Within DFT (LDA), Ti3V2WRh3Ga3 (Imm2) (remark: doubtful: it includes the strain energy of another functional's geometry) is found to have an energy relative to the composition-weighted average of TiVRhGa and TiWRhGa in their F-43m forms of 9.939 meV per atom.